| crystal | symmetry | case | functional | remark | result |
|---|---|---|---|---|---|
| a-InGaZnO4 (cooling rate 270 K/ps) | - | O atom (neighbours Ga at 1.96 Å (which has 4 O), Zn at 2.04 Å (4 O), Zn at 2.05 Å (4 O), In at 2.12 Å (5 O); 2.32 Å from the defect) at an O vacancy (charge +2; the missing O was bonded to 2 In and 1 Zn; nearest metals Zn at 2.0 Å, In at 2.5 Å, In at 2.6 Å, Zn at 2.8 Å and Zn at 3.0 Å) | DFT (r2SCAN) | such values missed their lab check; a learned potential made the glass; includes a lasting rearrangement of the glass | ¹⁷O quadrupole coupling constant (C_Q) -2.13 MHz; ηQ 0.46 |
| a-TiO2 with a surface OH coverage of 4.1 per nm² | - | reaction O-H* + MoCl5 → O-MoCl4* + HCl at a full inhibitor layer of aniline (bound by aniline + OH* → C6H6N* + H2O; 2.7 per nm²), 1.46 nm² periodic slab model | HSE06-D3(BJ)//r2SCAN+rVV10 | not checked against measurements; from a constrained structure, not a true saddle; one patch of a glass that a learned potential made; the products lie above the transition state | transition-state energy referenced to the reactants at infinite separation -0.83 eV; ETS(inhibited) − ETS(uninhibited), each at its best site 0.29 eV |
| Al3Ir | P63/mmc | Al vacancy | PBEsol + transition-state theory with r2SCAN vibrations | the same calculation in r2SCAN missed its lab check on diffusion in compounds; the crystal distorts easily, so it may depend on the cell | log10(D_defect,c / cm² s⁻¹) at 300 °C -8.9 |
| gaseous TiCl3(OMe) | - | name: trichloro(methoxo)titanium | ωB97M-V without VV10//ωB97X-D3(BJ) | - | μ 3.76 D |
| GaF3(01-12) at its fivefold site | - | reaction Ga(Me2amd)* + 2 F* → Ga vacancy + GaF2(Me2amd)(g) (Me2amd = N,N'-dimethylacetamidinate) at a top Ga atom (originally bonded to 5 F), 2.01 nm² cell | ωB97M-V//r2SCAN+rVV10 | not checked against measurements | E_des of the etch product 5.44 eV |
| amorphous In-Ga-Zn oxide (In:Ga:Zn = 1:3:2) | - | Ga atom (bonded to 5 O; 3.86 Å from the defect) at interstitial H (charge -1; as a hydroxyl; nearest metals Zn at 2.4 Å, Zn at 2.5 Å, Zn at 2.8 Å, In at 2.9 Å and Ga at 2.9 Å) | HSE06 on r2SCAN geometries | such values missed their lab check; a learned potential made the glass; metals trap two of the electrons, and in HSE06 such forms are almost never as stable as charge +1 | ⁷¹Ga C_Q -13.4 MHz |
| single Cu adatom on β-Si3N4(10-10) with 4.5 NH2 and 4.5 NH per nm² | - | not reacted with the substrate | DFT-PBEsol | the same calculation in r2SCAN+rVV10 missed its lab check; may include a change of the surface itself | adatom adsorption energy vs. free atom, sign chosen so that positive means bound 1.14 eV |
| layered hexagonal AlN alloyed with Ca and Ta (25% and 12.5% of the cation sublattice, respectively), flat layers imposed | - | σ = 0, single SQS configuration, Al30Ca12Ta6N48 | HSE06 on r2SCAN+rVV10 geometries | not checked against measurements | relative energy with respect to the wurtzite phase 159.1 meV per formula unit |
| 2H-MoSe2 | P63/mmc | Na interstitial | r2SCAN+rVV10 with HSE06 band edges + a hydrogenic model with r2SCAN's band mass | a lower state may be missing | (+1/0) thermodynamic transition level above the valence band edge 1.34 eV; donor ionization energy (+1/0) 0.05 eV |
| diamond cubic Si | - | Y on a lattice site, charge state 0, total spin 1/2, approximate point group C1 | hybrid DFT (HSE06) | sensitive to the k-mesh | combined contribution of all silicon atoms to the net spin magnetisation 0.95 electrons; combined contribution of all yttrium atoms to the net spin magnetisation 0.05 electrons |
| complexed product pair [AlH(CH3)2···Si(CH3)(OSiH3)3] from the reaction of Al(CH3)3 with SiH(OSiH3)3 in the gas phase | - | singlet; second reactant: a molecular model of a hydride; surface modeled: silica | PW6B95-D3(BJ)//ωB97X-D3(BJ) | not checked against measurements | enthalpy change from the free reactants at 298 K -90.9 kJ mol⁻¹ |
| a-Al2O3 with a surface OH coverage of 7.2 per nm² | - | reaction O-H* + MoO2Cl2 → O-MoO2Cl* + HCl at a full inhibitor layer of 1,3-diisopropylimidazol-2-ylidene (bound by IiPr → IiPr*; 0.9 per nm²), 1.11 nm² supercell, gas pressure 10 Pa | transition-state theory on ωB97M-V//r2SCAN+rVV10 | not checked against measurements; one patch of a glass that a learned potential made; the slab has a lower form; with estimated vibrations | Arrhenius activation energy referenced to the adsorbed state at 400 °C 0.86 eV; log10 of the first-order rate constant for reaction of the adsorbed species, in s⁻¹, at 400 °C 6.8; log10(k_rev/s⁻¹) at 400 °C 7.3; Ea,des of the gaseous product at 400 °C (Arrhenius) 0.59 eV; log10 k in s⁻¹ for the product desorption step at 400 °C 10.8; log10 of the reactive sticking probability at 400 °C 0.0 |
| Ni in place of one Co atom in the top plane of the ferromagnetic Co(0001) surface | - | - | RPBE on rescaled rev-vdW-DF2 geometries | the same calculation in rev-vdW-DF2 missed its lab check on pure metals | substitution energy (Ni taken from ferromagnetic solid Ni, Co returned to ferromagnetic solid Co) -0.12 eV; solute segregation energy (zero at the corresponding site 4.0 Å deep, negative where this site is more stable) -0.09 eV |
| substitutional molybdenum on an tantalum site in a-Ni50Ta50 | - | mean across local environments, one per site | RPBE on r2SCAN geometries | not checked against measurements; a learned potential made the glass; only 2 sites gave a value; sites were chosen for an easy hop of the host's atom | binding energy to a neighboring Ta vacancy (positive = attractive) -0.43 eV; migration barrier into a neighboring Ta vacancy 0.32 eV |
| the gas-phase reaction SeMeCl → SeCl + Me | - | - | a collision-limit estimate on CCSD(T)//PBE0-D3(BJ) | not checked against measurements | upper-limit estimate of log10(k∞ / s⁻¹) at T = 200 °C -11.2; upper-limit estimate of log10(k∞ / s⁻¹) at T = 300 °C -6.2; upper-limit estimate of log10(k∞ / s⁻¹) at T = 400 °C -2.8 |
| Al0.25Ga0.75N/Si3N4 heterostructure formed on the polar surfaces of Al0.25Ga0.75N | - | Ga atom (bonded to 1 H at 1.61 Å and 3 N at 1.96 to 1.98 Å; 0.6 Å into the Al0.25Ga0.75N from the interface at the metal face (0001) of Al0.25Ga0.75N) in a stack | HSE06 ΔSCF | atoms' shifts narrowly missed their lab check; one small model of the interface | Ga 2p core-electron binding energy shift (ΔCEBE), with the Al0.25Ga0.75N interior average set to zero -0.11 eV |
| Si2N2O | Cmc21 | Cu atom occupying a Si lattice site, charge +1, spin 2, about C1 symmetry, nucleus: Cu with 1 O at 1.78 Å and 3 N at 1.85 to 1.97 Å, part of the defect and with the most spin | r2SCAN on HSE06 geometries | - | spin density integrated over the atom's Voronoi cell 0.896 electrons |
| amorphous In-Ga-Zn oxide (In:Ga:Zn = 10:1:1) | - | In atom (bonded to 6 O at 2.11 to 2.32 Å), defect-free, quenched sample 2 | HSE06 on r2SCAN geometries | such values missed their lab check, which had only other elements; a learned potential made the glass; the sign means little, as η is near 1 | ¹¹⁵In nuclear quadrupole coupling constant (C_Q) -162 MHz |
| GaSb-I | - | F atom occupying a Sb lattice site, neutral, off-site F, vacancy–interstitial-like, defect concentration 1×10²⁰ cm⁻³ | PBEsol (partly with r2SCAN force constants) + T-matrix and Boltzmann transport | the same calculation in r2SCAN missed its lab check; from a small supercell, whose images affect the defect strongly; the host's gap nearly or wholly closes in this functional; sensitive to a small gap between the defect's levels | mean phonon scattering rate at 0.5 THz due solely to defect-induced IFC changes 0.59 ns⁻¹; mean phonon scattering rate at 1 THz due solely to defect-induced IFC changes 44 ns⁻¹; mean phonon scattering rate at 1.5 THz due solely to defect-induced IFC changes 84 ns⁻¹; mean phonon scattering rate at 2 THz due solely to defect-induced IFC changes 99 ns⁻¹; mean phonon scattering rate at 3 THz due solely to defect-induced IFC changes 110 ns⁻¹ |
| YAG (Y3Al5O12) | - | As atom occupying an O lattice site | DFT (r2SCAN) | - | dNN(As–O) at q = +5 1.80 angstrom; off-center distance of the As dopant, charge state +5 1.24 angstrom; dNN(As–O) at q = +4 1.84 angstrom; off-center distance of the As dopant, charge state +4 1.31 angstrom; dNN(As–O) at q = +3 1.92 angstrom; off-center distance of the As dopant, charge state +3 1.34 angstrom |
| two-atom system of uncharged He and Mn in free space | - | lowest potential curve found, separated-atom asymptote set to zero | scalar-relativistic MP2 | not checked against measurements | E_int at R = 2 Å 0.805 eV; E_int at R = 2.2 Å 0.532 eV; E_int at R = 2.4 Å 0.347 eV; E_int at R = 2.6 Å 0.222 eV; E_int at R = 2.8 Å 0.139 eV; E_int at R = 3 Å 0.084 eV |
| nanosheet of WSe2 with 5 layers arranged as AbA BcB AbA CaC AcA | - | registry given bottom first, anions in caps | DFT (LDA) | not checked against measurements | Ev vs. top-surface vacuum level -4.985 eV; energy of the conduction band bottom with the top-side vacuum level set to zero -4.052 eV |
| gas-phase dissociative electron attachment e⁻ + Nb(NtBu)Cl2 → Nb(NtBu)Cl⁻ + Cl | - | - | ωB97M-V//ωB97X-D3(BJ) | not checked against measurements; a ground state's spin is unsure | thermochemical reaction threshold ΔE(0 K) 3.55 eV |
| encounter complex of TiF4 and SiF2 preceding the gas-phase insertion that yields Ti(SiF3)F3 | - | singlet spin state | PW6B95-D3(BJ)//ωB97X-D3(BJ) | not checked against measurements | enthalpy change from the free reactants at 298 K -26.4 kJ mol⁻¹ |